PbSeO4 (P21/c): theory against experiment

Density: calculated: r²SCAN+rVV10 6.57 g/cm³; hybrid DFT (HSE06) 6.28 g/cm³; DFT (r2SCAN) 6.42 g/cm³ | measured: 6.49 g/cm³ (α, X-ray powder diffraction); 6.37 g/cm³ (293 K); 6.48 g/cm³ (monoclinic, X-ray diffraction)